Simulation summary

When Zn3PtSr3 (Imm2, #44) is calculated with r2SCAN meta-GGA, the shear modulus of elasticity is 16 GPa and the elastic modulus (E) is 42 GPa.
We ran r2SCAN+rVV10 on GaCuSeS (I212121, #24) and found that its volume per atom is 20 A^3/atom.